At the ωB97X-D3(BJ) level, gaseous Mn(SiH3)(CO)4⁺ (doublet, rearranged, cation of: tetracarbonyl(silyl)manganese) shows a manganese–silicon distance of 2.222 Å and a d_min(Mn–C) of 1.872 Å.